| Compound | Symmetry | Case | Functional | Remark | Formation energy [eV] |
|---|---|---|---|---|---|
| YScSi2O7 | C2, No. 5 | neutral O monovacancy (site 3 of 4), 33-atom supercell, referenced to the pure elements | LDA | doubtful: it includes the strain energy of another functional's geometry | 6.1 |